Within HSE06@PBE, SnZnO2 (space group P4mm) (at p = 0.5 GPa) is found to have a calculated bandgap energy of 2.04 eV.
Within DFT-r2SCAN, magnesium telluride (space group F-43m) (remark: without LO-TO splitting) is found to have a top zone-centre optical mode of 239 cm⁻¹. Experiment gives MgTe (phase not stated) a zone-centre TO phonon of 235 cm⁻¹ (300 K, Raman spectroscopy).